First-principles data

r2SCAN molecular dynamics predicts that one impact of a neutral 25 eV H atom on amorphous SiO2 with 1.4 free OH groups per nm² (normal incidence, impact line 0.34 Å from an O atom 0.6 Å below the top and 1.46 Å from a Si atom 1.2 Å below the top, slab at 0 K) (remark: not checked against measurements; the slab is thin for this impact; one trajectory, not a mean; a learned potential made the glass) has a kinetic energy of the transmitted H of 20.30 eV, a share of its energy that the transmitted H keeps of 81.2 %, an exit angle of the transmitted H (from the normal) of 48 degrees and a scattering angle of the transmitted H (from its incident direction) of 48 degrees.